Computed values

Formula	Space group	Case	Theory	Remark	Result
Sc$_{2}$Ag$_{2}$C	-	film, in (11$\bar{2}$0) orientation,, ca. 10 Å thick, in the ordered crystal's own setting	GGA-PBEsol	-	a 5.617 Å; b-axis lattice constant 9.377 Å; mean nearest-neighbor separation 2.383 Å; geometric thickness (center to center of the outermost atoms) 8.161 Å
Rh7Ni2	P-31m	Pt substituting for Ni, 1 in 6	r²SCAN	-	a 4.614 Å; c 6.520 Å; ⟨d$_{NN}$⟩ (dopant site, 12-fold coordination) 2.684 Å; change in average atomic volume 1.120 %
rhombohedral caesium hexafluoroosmate(V)	R$\bar{3}$m, no. 166	-	r²SCAN	-	a 7.994 Å; c 7.973 Å; calculated density 4.936 g/cm^3; mean nearest-neighbor separation 2.049 Å; average nearest-neighbor distance around Cs (CN = 12) 3.169 Å
trigonal Se	P3121	Bi substituting for Se, 1 in 27	r2SCAN+D3(BJ)	-	a 4.308 Å; c 5.066 Å; ⟨d$_{NN}$⟩ (dopant site, 2-fold coordination) 2.717 Å; change in average atomic volume -0.441 %
orthorhombic Rb$_{2}$PdCl$_{3}$I	Amm2, no. 38	-	HSE	-	a 4.516 Å; b-axis lattice constant 11.25 Å; c 10.01 Å; calculated density 3.332 g/cm^3; mean nearest-neighbor separation 2.673 Å; mean Cl NN distance 2.329 Å
HfPtCuIn	F-43m	-	r²SCAN	-	a 6.475 Å; calculated density 13.51 g/cm^3; mean nearest-neighbor separation 2.804 Å; shortest nearest-neighbor distance 2.804 Å
GeSiC3	Cm	P substituting for C (site 6 of 6), 1 in 18	r²SCAN	-	a 10.59 Å; b-axis lattice constant 2.883 Å; c 7.750 Å; ⟨d$_{NN}$⟩ (dopant site, 3-fold coordination) 1.881 Å; change in average atomic volume 4.059 %
cubic Ta$_{3}$Mo$_{5}$	Im$\bar{3}$m, no. 229	-	r²SCAN	-	a 6.401 Å
trigonal NbSn$_{3}$S$_{7}$Se	P3m1, no. 156	Bi dopant on a Sn site (BiSn) (site 3 of 3), site fraction 1/9	r2SCAN+D3(BJ)	-	a 3.627 Å; c 23.97 Å; ⟨d$_{NN}$⟩ (dopant site, 6-fold coordination) 2.700 Å; change in average atomic volume 0.893 %
alpha-PbO2-type germanium(IV) oxide	-	Au dopant on a Ge site (AuGe), site fraction 1/16	HSE	-	a 4.320 Å; b-axis lattice constant 5.326 Å; c 4.820 Å; ⟨d$_{NN}$⟩ (dopant site, 6-fold coordination) 2.027 Å; change in average atomic volume 1.709 %
tetragonal MgHgSi$_{2}$P$_{4}$	I$\bar{4}$, no. 82	Ag dopant on a Hg site (AgHg), site fraction 1/5	r²SCAN	-	a 5.689 Å; c 10.31 Å; ⟨d$_{NN}$⟩ (dopant site, 4-fold coordination) 2.502 Å; change in average atomic volume -0.567 %
Zr4NbC4	I4/m	Ti substituting for Zr, 1 in 16	r²SCAN	-	a 7.311 Å; c 4.700 Å; ⟨d$_{NN}$⟩ (dopant site, 5-fold coordination) 2.256 Å; change in average atomic volume -1.054 %
orthorhombic AgCNS	-	Fe dopant on an Ag site (FeAg), site fraction 1/8	GGA-PBEsol	-	a 6.830 Å; b-axis lattice constant 11.18 Å; c 4.034 Å; ⟨d$_{NN}$⟩ at the dopant site 1.877 Å; change in average atomic volume -2.628 %
triclinic GaPO$_{2}$S$_{2}$	P1, no. 1	-	HSE	-	a 5.155 Å; b-axis lattice constant 5.401 Å; c 5.461 Å
triclinic HgSnS	P$\bar{1}$, no. 2	-	GGA-PBEsol	-	a 3.967 Å; b-axis lattice constant 6.296 Å; c 6.829 Å
monoclinic NaHf$_{2}$VF$_{11}$	C2/m, no. 12	Br dopant on a F site (Br$_{\mathrm{F}}$) (site 1 of 5), site fraction 1/22	r²SCAN	-	a 9.305 Å; b-axis lattice constant 6.696 Å; c 7.956 Å; ⟨d$_{NN}$⟩ (dopant site, 2-fold coordination) 2.702 Å; change in average atomic volume 1.101 %
monoclinic Ta$_{2}$W$_{2}$Se$_{7}$Te	Pm, no. 6	-	r2SCAN+rVV10	-	a 5.913 Å; b-axis lattice constant 3.412 Å; c 13.13 Å
orthorhombic Sc$_{3}$InO$_{2}$	Pmmn, no. 59	-	r²SCAN	-	a 3.501 Å; b-axis lattice constant 10.66 Å; c 5.791 Å
infinite-layer CaCuO$_{2}$	-	Te dopant on a Ca site (TeCa), site fraction 1/8	r²SCAN	-	a 3.888 Å; c 3.169 Å; ⟨d$_{NN}$⟩ (dopant site, 8-fold coordination) 2.430 Å; change in average atomic volume 2.291 %
monoclinic Zr$_{5}$C$_{4}$N	C2/m, no. 12	-	r²SCAN	-	a 5.747 Å; b-axis lattice constant 3.318 Å; c 13.66 Å
cubic monocalcium silicate perovskite	-	Mg dopant on a Si site (MgSi), site fraction 1/8	r²SCAN	-	a 3.616 Å; change in average atomic volume 3.834 %
tetragonal Pt$_{4}$In	I4/m, no. 87	-	r²SCAN	-	a 6.302 Å; c 4.055 Å; calculated density 18.46 g/cm^3; mean nearest-neighbor separation 2.780 Å; shortest nearest-neighbor distance 2.770 Å
tetragonal FeCo$_{2}$Pt	P4/mmm, no. 123	-	GGA-PBEsol	-	a 3.633 Å; c 3.617 Å
rhombohedral Na$_{2}$CdSnBr$_{6}$	R3, no. 146	-	HSE	-	a 7.381 Å; c 19.91 Å
rhombohedral aluminium monoselenide	R$\bar{3}$m, no. 166	-	r2SCAN+D3(BJ)	-	a 3.753 Å; c 24.58 Å; calculated density 3.520 g/cm^3; mean nearest-neighbor separation 2.447 Å; average nearest-neighbor distance around Al (CN = 4) 2.475 Å
orthorhombic Cu$_{2}$ZnSnO$_{4}$	Pmm2, no. 25	In dopant on a Cu site (InCu) (site 1 of 2), site fraction 1/8	r2SCAN+D3(BJ)	doubtful: the cells may differ in a second way, such as a distortion that only some of them made, so their differences needn't come from the stated change	a 5.316 Å; b-axis lattice constant 10.95 Å; c 4.005 Å; change in average atomic volume -3.384 %
rhombohedral MgNi$_{2}$In$_{4}$	R$\bar{3}$m, no. 166	-	r²SCAN	-	a 4.316 Å; c 26.95 Å
tetragonal BaGaAlS$_{4}$	P4/nbm, no. 125	-	r²SCAN	-	a 7.812 Å; c 5.945 Å; calculated density 3.316 g/cm^3; mean nearest-neighbor separation 2.411 Å; average nearest-neighbor distance around S (CN = 2) 2.276 Å
TiPdSi	Pnma	Mo substituting for Ti, 12.5% Mo	r²SCAN	-	a 6.317 Å; b-axis lattice constant 3.768 Å; c 7.373 Å; ⟨d$_{NN}$⟩ (dopant site, 15-fold coordination) 2.930 Å; change in average atomic volume -0.472 %
NaCl-type neptunium phosphide	-	Se dopant on a P site (SeP), 12.5% Se doping	GGA-PBEsol	-	a 5.547 Å; ⟨d$_{NN}$⟩ (dopant site, 6-fold coordination) 2.817 Å; change in average atomic volume 1.404 %
monoclinic Ga$_{6}$AlSb$_{7}$	Cm, no. 8	Ge dopant on a Ga site (GeGa) (site 2 of 6), site fraction 1/18	r²SCAN	-	a 7.553 Å; b-axis lattice constant 4.364 Å; c 24.89 Å; ⟨d$_{NN}$⟩ (dopant site, 4-fold coordination) 2.707 Å; change in average atomic volume 0.883 %
hexagonal YPt$_{3}$Ni$_{2}$	P6/mmm, no. 191	-	r²SCAN	-	a 5.265 Å; c 4.047 Å